Computed values

We ran LC-ωPBE on monoclinic CdCsInTe3 [C2/c, No. 15] (using the r2SCAN-rVV10 relaxed structure) and found that its calculated band gap is 6.52 eV. Experimentally, it has a band gap of 1.78 eV (direct).